Computed values

crystal	symmetry	system	method	remark	result
GaAl3P4	P-43m	Ba_Ga center, atomically ordered alloy, each species in equilibrium with its pure elemental phase	HSE06 hybrid DFT	not checked against measurements	energy of defect formation with the Fermi level at the gap centre 2.19 eV; most stable charge state with the Fermi level at midgap -1 e; E_form at the VBM (q = +1) 1.97 eV; E_form at the VBM (q = 0) 2.40 eV; E_form at the VBM (q = -1) 3.35 eV
tellurantimony (Sb2Te3)	-	Ag_i center, μi = μi(pure element) for every species	r²SCAN+rVV10 with HSE06 band edges	an unsure finite-size correction; a lower state may be missing; not checked against measurements	energy of defect formation with the Fermi level at the gap centre 0.59 eV; most stable charge state with the Fermi level at midgap 1 e
rhombohedral LaAlO3	R-3c	Li_La center, μi = μi(pure element) for every species	rev-vdW-DF2 with HSE06 band edges	not checked against measurements	energy of defect formation with the Fermi level at the gap centre 5.03 eV; most stable charge state with the Fermi level at midgap -2 e
MgZn7Se8	F-43m	Hf on Mg's site, an ordered alloy, with the pure elements as reservoirs	HSE06 hybrid DFT	a hybrid suits this metal reservoir poorly; not checked against measurements	energy of defect formation with the Fermi level at the gap centre 1.01 eV; most stable charge state with the Fermi level at midgap 2 e; E_form at the VBM (q = +2) -1.49 eV; E_form at the VBM (q = +1) 0.33 eV
t-Te	-	Au_i center, μi = μi(pure element) for every species	HSE06 hybrid DFT	an unsure finite-size correction; a lower state may be missing; not checked against measurements	energy of defect formation with the Fermi level at the gap centre 1.00 eV; most stable charge state with the Fermi level at midgap 1 e; E_form at the VBM (q = +1) 0.70 eV
wurtzite BeO	-	Pd_i center, μi = μi(pure element) for every species	rev-vdW-DF2 with HSE06 band edges	a lower state may be missing; not checked against measurements	energy of defect formation with the Fermi level at the gap centre 10.86 eV; most stable charge state with the Fermi level at midgap 0.00 e
Y3Al5O12 garnet	-	Ar_i center, μi = μi(pure element) for every species	r²SCAN with HSE06 band edges	a lower state may be missing; not checked against measurements	energy of defect formation with the Fermi level at the gap centre 8.48 eV; most stable charge state with the Fermi level at midgap 0.00 e
zinc-blende BP	F-43m	Te on P's site, with the pure elements as reservoirs	HSE06 hybrid DFT	not checked against measurements	energy of defect formation with the Fermi level at the gap centre 3.17 eV; most stable charge state with the Fermi level at midgap 1 e; E_form at the VBM (q = +1) 2.19 eV
1T-HfS2	P-3m1	Re_Hf center, μi = μi(pure element) for every species	HSE06 hybrid DFT	a hybrid suits this metal reservoir poorly; not checked against measurements	energy of defect formation with the Fermi level at the gap centre 4.57 eV; most stable charge state with the Fermi level at midgap 0.00 e; E_form at the VBM (q = 0) 4.57 eV; E_form at the VBM (q = -1) 6.13 eV
YAl3N4	Cm	Pb_Y center, atomically ordered alloy, each species in equilibrium with its pure elemental phase	HSE06 hybrid DFT	a hybrid suits this metal reservoir poorly; not checked against measurements	energy of defect formation with the Fermi level at the gap centre 4.47 eV; most stable charge state with the Fermi level at midgap 1 e; E_form at the VBM (q = +1) 2.60 eV
Cu2O	Pn-3m	interstitial Ag, with the pure elements as reservoirs	r²SCAN with HSE06 band edges	a lower state may be missing; not checked against measurements	energy of defect formation with the Fermi level at the gap centre 2.35 eV; most stable charge state with the Fermi level at midgap 1 e
HfZrO4	P2_1	Ba_Zr center, atomically ordered alloy, each species in equilibrium with its pure elemental phase	rev-vdW-DF2 with HSE06 band edges	not converged with the cell's size; not checked against measurements	energy of defect formation with the Fermi level at the gap centre 5.26 eV; most stable charge state with the Fermi level at midgap -2 e
cubic Sc2O3	-	Cd_Sc center, 8a site, 6-fold coordinated by O, average neighbour distance 2.12 Å, with elemental reservoirs	rev-vdW-DF2 with HSE06 band edges	a lower state may be missing; not checked against measurements	energy of defect formation with the Fermi level at the gap centre 6.56 eV; most stable charge state with the Fermi level at midgap -1 e
InAlP2	P-4m2	Ga_Al center, μi = μi(pure element) for every species	HSE06 hybrid DFT	not checked against measurements	energy of defect formation with the Fermi level at the gap centre 0.48 eV; most stable charge state with the Fermi level at midgap 0.00 e; E_form at the VBM (q = 0) 0.48 eV
luzonite Ga3AlAs4	-	Ru_Al center, atomically ordered alloy, each species in equilibrium with its pure elemental phase	HSE06 hybrid DFT	a hybrid suits this metal reservoir poorly; not checked against measurements	energy of defect formation with the Fermi level at the gap centre 2.39 eV; most stable charge state with the Fermi level at midgap 0.00 e; E_form at the VBM (q = +1) 1.64 eV; E_form at the VBM (q = 0) 2.39 eV; E_form at the VBM (q = -1) 3.57 eV; E_form at the VBM (q = -2) 5.15 eV
cubic La2O3	-	Zr_La center, 8a site, 6-fold coordinated by O, average neighbour distance 2.45 Å, with elemental reservoirs	r²SCAN with HSE06 band edges	a lower state may be missing; not checked against measurements	energy of defect formation with the Fermi level at the gap centre -0.68 eV; most stable charge state with the Fermi level at midgap 1 e
tetragonal perovskite PbTiO3	-	Sb_Pb center, μi = μi(pure element) for every species	HSE06 hybrid DFT	not checked against measurements	energy of defect formation with the Fermi level at the gap centre 0.02 eV
ScAl7N8	Cm	K_Al center, atomically ordered alloy, substitution at the 2a Wyckoff site, 4 neighbouring N atoms, average site–N distance 1.91 Å, atoms exchanged with the pure elements	rev-vdW-DF2 with HSE06 band edges	a lower state may be missing; not converged with the cell's size; not checked against measurements	energy of defect formation with the Fermi level at the gap centre 6.89 eV; most stable charge state with the Fermi level at midgap -2 e
rocksalt PbSe	-	Sn_Pb center, μi = μi(pure element) for every species	r²SCAN+rVV10 with HSE06 band edges	not checked against measurements	energy of defect formation with the Fermi level at the gap centre 0.50 eV; most stable charge state with the Fermi level at midgap 0.00 e
zinc-blende ZnS	F-43m	interstitial Fe, with the pure elements as reservoirs	rev-vdW-DF2 with HSE06 band edges	a lower state may be missing; not checked against measurements	energy of defect formation with the Fermi level at the gap centre 2.86 eV; most stable charge state with the Fermi level at midgap 1 e
MgZnO2	Pmc2_1	Cu_Zn center, atomically ordered alloy, each species in equilibrium with its pure elemental phase	HSE06 hybrid DFT	not checked against measurements	energy of defect formation with the Fermi level at the gap centre 2.32 eV; most stable charge state with the Fermi level at midgap 0.00 e; E_form at the VBM (q = +1) 1.70 eV; E_form at the VBM (q = 0) 2.32 eV; E_form at the VBM (q = -1) 5.71 eV
ZrSiO4	I4_1/amd	Ru_Si center, μi = μi(pure element) for every species	r²SCAN with HSE06 band edges	not checked against measurements	energy of defect formation with the Fermi level at the gap centre 8.82 eV; most stable charge state with the Fermi level at midgap 0.00 e
Zn4SeS3	P-43m	interstitial Ag, an ordered alloy, with the pure elements as reservoirs	r²SCAN with HSE06 band edges	a lower state may be missing; not checked against measurements	energy of defect formation with the Fermi level at the gap centre 2.01 eV; most stable charge state with the Fermi level at midgap 1 e
Ge4Se3S	P-1	W_Ge center, chemically ordered alloy, 2i position bonded to 1 sulfur and 2 selenium atoms at 2.53 Å on average, referenced to the pure elemental phases	rev-vdW-DF2 with HSE06 band edges	not checked against measurements	energy of defect formation with the Fermi level at the gap centre 2.45 eV; most stable charge state with the Fermi level at midgap 0.00 e